Calculated properties

1. MoVS4, ultrathin sheet: PBEsol a 3.139 Å, cell length b 5.450 Å, mean nearest-neighbour (NN) spacing 2.348 Å, vertical height h between the lowest and highest atoms 3.057 Å, shortest Mo–X distance (X in the first shell) 2.380 Å, longest Mo bond length in the first coordination shell 2.385 Å
2. BiSbTe (P3m1, no. 156): PBEsol a 4.374 Å, c-axis length 17.51 Å, density 7.871 g/cc, mean nearest-neighbour (NN) spacing 3.029 Å, shortest Sb–X distance (X in the first shell) 2.985 Å, longest Sb bond length in the first coordination shell 3.161 Å